## an isolated pair of neutral Cl and V atoms, lowest electronic state found, spin-unrestricted
scalar-relativistic r2SCAN results
remark: spin-contaminated, so the true ground state's may differ
net number of unpaired electrons at 1.2 Å: 0.00
net number of unpaired electrons at 1.3 Å: 0.00
net number of unpaired electrons at 1.4 Å: 0.00

## P42/nmc-phase HfO₂ whose cation sites are 6.25% Y and whose O sites are 1.56% vacant, the vacancies compensating the dopant, in-plane cell vectors of the polar phase's (001) plane scaled by -3% biaxial strain, own orientation of lowest energy, one special quasi-random Hf₃₀Y₂O₆₃ cell
LDA results
remark: not checked against measurements
shortest pseudocubic lattice parameter: 4.843 Å
second-longest pseudocubic lattice parameter: 5.038 Å
longest pseudocubic lattice constant: 5.133 Å

## V_O defect in the interface region of a-HfO₂ on a-InGaZn₄O₇, mixed Ga/Zn coordination (2 Ga, 2 Zn), 5.1 Å inside a-InGaZn₄O₇ from interface 2
TASK results
remark: one site in one model; one charge is only metastable; the defect moves or rebonds away from this site; a lower structure may be missing; the same calculation in HSE06 missed its lab check
+2/+1 trap level above the valence band edge of amorphous InGaZn₄O₇: 3.59 eV

## diamond cubic Si [#227], F interstitial defect adjacent to a vacancy, charge -1, spin 1, about C3v symmetry, nucleus: Si with 3 Si at 2.33 to 2.36 Å, with the most spin, mean of 3 alike
PBEsol on HSE06 geometries results
integrated spin magnetization in the atom's Voronoi volume: 0.276 electrons

## adsorbed cyclo[CCHCHCHCH] on the Si-terminated PtSi(011) surface (axes b < a < c)
rev-vdW-DF2 results
d_min(C–Si), adsorbate C to surface Si: 1.88 Å
length of the longest C-C bond within the adsorbed species: 1.53 Å
maximum C–H bond distance in the adsorbate: 1.10 Å

## substitutional In at the Co site 4.1 Å below the Al/Co-terminated CoAl(110) surface
r2SCAN+rVV10 on rescaled rev-vdW-DF2 geometries results
remark: the same calculation in rev-vdW-DF2 missed its lab check on pure metals; the slab may have a lower magnetic state
E_sub (In from InH₃(g) − 3/2 H₂(g), Co to FM bulk Co): 1.69 eV

## gaseous MoO(acac)⁻, singlet, anion of: (acetylacetonato)oxomolybdenum
ωB97M-V//ωB97X-D3(BJ) results
remark: the triplet is spin-contaminated, so the true gap may differ much; spin-contaminated
singlet–triplet electronic energy gap (ET − ES): 0.15 eV

## clean (100)-oriented TiN surface, C atom (bonded to 2 N, and to Ti of the surface) of intact adsorbed 1,3-dimethylimidazol-2-ylidene, adsorption density 0.86 nm⁻²
r2SCAN ΔSCF on r2SCAN+rVV10 geometries results
remark: not checked against measurements
initial-state part of the C 1s shift (relative to C bonded to 2 N in gaseous IMe, after adding the adsorbate-free surface's work function): 1.69 eV

## freestanding WS₂ monolayer with adsorbed H₂S, not dissociated, surface concentration 0.72E14 cm-2
r2SCAN+rVV10 results
nearest nonbonded approach of adsorbate S to surface S: 3.48 Å
maximum change in S–H bond length upon adsorption: 0.002 Å

## amorphous In-Ga-Zn-O (In:Ga:Zn = 1:3:6), O atom (bonded to 1 Ga and 3 Zn at 1.90 to 2.27 Å), defect-free quenched configuration #1
HSE06 on r2SCAN geometries results
remark: such values missed their lab check; a learned potential made the glass
¹⁷O C_Q: 2.46 MHz

## monoclinic HfO2 [P21/c], interstitial Mo, net spin 1 μB at charge +3 and 2 μB at charge +2, in a metastable form at charge +3
HSE06 results
remark: such barriers missed their lab check, and real ones can be far lower
classical electron capture barrier at charge +3 from the configuration coordinate diagram: 1.33 eV
Marcus electron-capture barrier, q = +3: 1.22 eV

## native copper oxide modeled as Cu₂O(100) with 5.6 bridging OH nm⁻², trichloro(cyclopentadienyl)hafnium adsorbed, A = 1.43 nm² per cell
r2SCAN+rVV10 results
remark: includes a rearrangement of the surface
closest Hf···O contact, Hf of the molecule to O of the surface: 2.04 Å
closest Cl···Cu contact, Cl of the molecule to Cu of the surface: 2.19 Å
closest Cl···H contact, Cl of the molecule to H of the surface: 2.35 Å
adsorption-induced elongation of the molecule's longest-stretched Hf-Cl bond: 11 %
net Bader charge of the adsorbed molecule: -0.06 e

## a free-standing (101) film of 8 cation layers cut from polar orthorhombic (Pca21) ZrO2, polar axis c, 1×2 cell, with 1 × (OH⁻ added on the positive face and H⁺ added on the negative face) per 74 Å² cell
r2SCAN+rVV10 results
remark: not checked against measurements
mean cation q_Bader (cation layer 7 from the +P face): 2.67 e
mean cation q_Bader (cation layer 8 from the +P face): 2.61 e

## amorphous Zr41Si11N48, without spin, neighbours within 0.45 Å of the summed covalent radii
r2SCAN results
remark: a learned potential made the glass
average coordination number of Zr by Si: 1.38
Zr-Zr partial coordination number: 8.83

## t-ZrO₂ (space group P42/nmc) with 3.12% Sn on cation sites and 3.12% uncompensated V_O per O site, 0 GPa, Zr₃₁SnO₆₂ quasirandom supercell, single configuration
r2SCAN+rVV10 results
remark: not checked against measurements
shortest pseudocubic lattice parameter: 5.084 Å
second-longest pseudocubic lattice parameter: 5.086 Å
longest pseudocubic lattice constant: 5.202 Å

## C [Fd-3m], Cu on C's site, net spin 3 μB at charge 0 and 2 μB at charge -1
DD-r2SCAN results
remark: such values missed their lab check
PL band width W(0 K) for electron capture by the 0 state: 0.20 eV
full width at half maximum of the emission band at 0 K for hole capture at charge -1: 0.23 eV

## CHC(CF)O on Cu(111)
optB88-vdW//rev-vdW-DF2 results
remark: the same calculation in rev-vdW-DF2 missed its lab check
E_f (vs. CH₄(g), H₂O(g), HF(g), H₂(g)): 6.69 eV

## P in-diffusion at Al/Sc-terminated Al₃Sc(111), 1.1 phosphorus atoms nm⁻², surface to subsurface (depth ≤ 2.15 Å), most stable site in each region
rev-vdW-DF2 results
remark: not checked against measurements; the saddle leads to a state with a displaced host atom
pre-exponential factor k0 of the rate coefficient at 300 °C: 4.2e+12 s⁻¹

## gas-phase reaction SiMe3(NMe2) + HF → SiMe2F(NMe2) + CH4
r2SCAN-D4//PBE0-D3(BJ) results
reaction enthalpy at 298 K: -167.6 kJ mol⁻¹

## zinc-blende GaAs [F-43m], vacancy of As next to a vacancy of Ga, charge 0
r2SCAN results
remark: such values missed their lab check; one k-point can split like atoms by about 0.3 eV
average change in arsenic 3d binding energy from its perfect-crystal value for 3 atoms 2.8 Å from the defect center (initial-state approximation): -0.74 eV
average change in arsenic 3d binding energy from its perfect-crystal value for 2 atoms 5.1 Å from the defect center (initial-state approximation): 0.33 eV

## monoclinic HfO2(010) between TiN(001) electrodes with 3.7 more O per nm², N atom (bonded to 6 Ti at 2.10 to 2.14 Å; 3.0 Å from the defect's centre; 2.1 Å into the electrode from the electrode's outer plane) at O on N's site (4.2 Å into the electrode from the electrode's outer plane) in a stack
PBEsol ΔSCF on r2SCAN geometries results
remark: atoms' shifts narrowly missed their lab check; one small model of the interface
N 1s binding energy shift with respect to the same atom without the defect: 0.09 eV
contribution of initial-state effects to the nitrogen 1s XPS shift compared with the same atom without the defect: 0.07 eV
final-state (screening) contribution to the N 1s binding energy shift relative to the same atom in the defect-free structure: 0.02 eV

## silicon–oxygen bond rupture by F⁻ together with NH₄⁺ in water for the Si(CH₃)₃–OSiH₃ cluster representing a low-k organosilicate, 3 additional explicit water molecules, 1 M preassociated etchant, associative pathway
PBE0-D3(BJ)/SMD//B3LYP-D4 results
remark: this method missed its lab check; the change with temperature is unreliable
log10 of the Eyring rate constant per bond (s⁻¹) at 80 °C and 1 M preassociated etchant: -1.6

## gas-phase dissociative ionization e⁻ + GeH2(NMe2) → GeH(NMe2) + H⁺ + 2 e⁻
ωB97M-V//ωB97X-D3(BJ) results
remark: not checked against measurements
minimum energy thermochemically required for the reaction at 0 K: 15.09 eV

## excess fluorine atom in a-Ta₂N, not ZPE-corrected, lowest-energy site of one cell, surrounding Ta atoms at 2.21, 2.32, 2.71 and 2.78 Å
PBEsol on rescaled r2SCAN geometries results
remark: not checked against measurements; a most stable site has a host atom moved to another place, and a lower one may have been missed; a learned potential made the glass
solution energy per atom at the energetically most favourable site, relative to F₂(g): -3.41 eV